{"compound": "Pt4InB", "space_group": "No. 15", "method": "r2SCAN", "magnitude of the B quadrupole coupling constant [MHz]": 0.465, "highest B NQR frequency [MHz]": 0.237}
{"compound": "Nb4SnC2As", "space_group": "P-6m2", "method": "r2SCAN", "magnitude of the As quadrupole coupling constant [MHz]": 31.3, "highest As NQR frequency [MHz]": 15.7}
{"compound": "TaRu", "space_group": "No. 123", "method": "r2SCAN", "magnitude of the Ru quadrupole coupling constant [MHz]": 26.6, "highest Ru NQR frequency [MHz]": 7.97}
{"compound": "La4CoInBi", "space_group": "Cmcm", "method": "r2SCAN", "magnitude of the Bi quadrupole coupling constant [MHz]": 100, "highest Bi NQR frequency [MHz]": 16.6}
{"compound": "Ti6N", "space_group": "No. 162", "method": "r2SCAN", "magnitude of the N quadrupole coupling constant [MHz]": 0.176, "highest N NQR frequency [MHz]": 0.132}
{"compound": "RbCoBr3", "space_group": "No. 194", "method": "r2SCAN+U+rVV10", "magnitude of the Co quadrupole coupling constant [MHz]": 82.6, "highest Co NQR frequency [MHz]": 17.7, "bromine electric field gradient (Vzz) [×10²¹ V/m²]": -16.4, "asymmetry parameter of the electric field gradient at Br": 0.49, "magnitude of the Br quadrupole coupling constant [MHz]": 122, "highest Br NQR frequency [MHz]": 63.7}
{"compound": "Sc3Mg2Pt3", "space_group": "No. 193", "method": "r2SCAN", "magnitude of the Mg quadrupole coupling constant [MHz]": 0.329, "highest Mg NQR frequency [MHz]": 0.099}
{"compound": "Ca2PdPt4Si3", "space_group": "No. 115", "method": "r2SCAN", "magnitude of the Pd quadrupole coupling constant [MHz]": 49.5, "highest Pd NQR frequency [MHz]": 14.8}
{"compound": "La2Pt3Zn4Ga", "space_group": "No. 115", "method": "r2SCAN", "magnitude of the Ga quadrupole coupling constant [MHz]": 20.2, "highest Ga NQR frequency [MHz]": 10.1}
{"compound": "CaPdZn2Si", "space_group": "No. 44", "method": "r2SCAN", "magnitude of the Pd quadrupole coupling constant [MHz]": 29.8, "highest Pd NQR frequency [MHz]": 8.08, "silicon electric field gradient (Vzz) [×10²¹ V/m²]": 1.62, "asymmetry parameter of the electric field gradient at Si": 0.33}
{"compound": "BaEuH2Br2", "space_group": "P4mm", "method": "r2SCAN", "magnitude of the Eu quadrupole coupling constant [MHz]": 102, "highest Eu NQR frequency [MHz]": 30.5, "hydrogen electric field gradient (Vzz) [×10²¹ V/m²]": 0.023, "asymmetry parameter of the electric field gradient at H": 0.59, "magnitude of the H quadrupole coupling constant [MHz]": 0.0016, "highest H NQR frequency [MHz]": 0.0014}
{"compound": "CoSO4", "space_group": "P3121", "method": "r2SCAN+U", "magnitude of the S quadrupole coupling constant [MHz]": 0.457, "highest S NQR frequency [MHz]": 0.243}
{"compound": "SrInSnH", "space_group": "P3m1", "method": "r2SCAN+rVV10", "magnitude of the H quadrupole coupling constant [MHz]": 0.023, "highest H NQR frequency [MHz]": 0.017}
{"compound": "Ca2LaNi8Pt", "space_group": "No. 166", "method": "r2SCAN", "magnitude of the La quadrupole coupling constant [MHz]": 45.4, "highest La NQR frequency [MHz]": 9.72}
{"compound": "CsAl(NH2)4", "space_group": "P4/n", "method": "r2SCAN+rVV10", "magnitude of the Al quadrupole coupling constant [MHz]": 3.14, "highest Al NQR frequency [MHz]": 0.943, "nitrogen electric field gradient (Vzz) [×10²¹ V/m²]": -6.97, "asymmetry parameter of the electric field gradient at N": 0.74, "magnitude of the N quadrupole coupling constant [MHz]": 3.45, "highest N NQR frequency [MHz]": 3.22}
{"compound": "Ti3TaPd2", "space_group": "No. 123", "method": "r2SCAN", "magnitude of the Pd quadrupole coupling constant [MHz]": 81.1, "highest Pd NQR frequency [MHz]": 24.3}
{"compound": "Y6Ge2AsS3", "space_group": "No. 12", "method": "r2SCAN", "magnitude of the As quadrupole coupling constant [MHz]": 15.7, "highest As NQR frequency [MHz]": 8.16}
{"compound": "Mg3Hf2Zr2", "space_group": "No. 65", "method": "r2SCAN", "magnitude of the Zr quadrupole coupling constant [MHz]": 8.90, "highest Zr NQR frequency [MHz]": 2.37}
{"compound": "KSc2InS4", "space_group": "P-6m2", "method": "r2SCAN", "magnitude of the Sc quadrupole coupling constant [MHz]": 1.97, "highest Sc NQR frequency [MHz]": 0.423, "indium electric field gradient (Vzz) [×10²¹ V/m²]": -2.89, "asymmetry parameter of the electric field gradient at In": 0.00, "magnitude of the In quadrupole coupling constant [MHz]": 53.9, "highest In NQR frequency [MHz]": 8.98}
{"compound": "Sc2MnAl3", "space_group": "R-3m", "method": "r2SCAN", "magnitude of the Mn quadrupole coupling constant [MHz]": 6.71, "highest Mn NQR frequency [MHz]": 1.97, "aluminum electric field gradient (Vzz) [×10²¹ V/m²]": -1.90, "asymmetry parameter of the electric field gradient at Al": 0.05, "magnitude of the Al quadrupole coupling constant [MHz]": 6.75, "highest Al NQR frequency [MHz]": 2.02}
{"compound": "ZnSc2F8", "space_group": "No. 12", "method": "r2SCAN", "magnitude of the Sc quadrupole coupling constant [MHz]": 21.4, "highest Sc NQR frequency [MHz]": 4.48}
{"compound": "VCo5Ga2", "space_group": "I4/mmm", "method": "r2SCAN", "magnitude of the Ga quadrupole coupling constant [MHz]": 14.7, "highest Ga NQR frequency [MHz]": 7.36}
{"compound": "Co2VO3(PO4)", "space_group": "No. 8", "method": "r2SCAN+U", "magnitude of the V quadrupole coupling constant [MHz]": 10.9, "highest V NQR frequency [MHz]": 2.30, "phosphorus electric field gradient (Vzz) [×10²¹ V/m²]": 3.13, "asymmetry parameter of the electric field gradient at P": 0.28}
{"compound": "MgNiMnF6", "space_group": "No. 163", "method": "r2SCAN+U", "magnitude of the Ni quadrupole coupling constant [MHz]": 0.339, "highest Ni NQR frequency [MHz]": 0.170, "manganese electric field gradient (Vzz) [×10²¹ V/m²]": 0.101, "asymmetry parameter of the electric field gradient at Mn": 0.00, "magnitude of the Mn quadrupole coupling constant [MHz]": 0.808, "highest Mn NQR frequency [MHz]": 0.243}